{"compound": "lead orthogermanate", "space_group": "Fddd", "method": "r2SCAN", "heat of formation [eV atom⁻¹]": -1.5}
{"compound": "Cs2FeH4", "space_group": "I4/mmm", "method": "r2SCAN+rVV10", "remark": "doubtful: it includes the strain energy of another functional's geometry", "heat of formation [eV atom⁻¹]": 0.0}